DFT results

formula, system, functional, remark, C_Q (e²qQ/h) of ⁶⁷Zn [MHz]
amorphous InGaZnO_x (In/Ga/Zn molar ratio 1/1/4), "Zn atom (bonded to 4 O; 3.91 Å from the defect) at an O vacancy holding one H (charge -1; as H on metal; the missing O was bonded to 1 In and 2 Zn; nearest metals Zn at 1.6 Å, Zn at 1.8 Å, In at 1.8 Å, Zn at 2.8 Å and In at 2.9 Å)", HSE06 on r2SCAN geometries, "such values missed their lab check; a learned potential made the glass; metals trap two of the electrons, and in HSE06 such forms are almost never as stable as charge +1", -13.2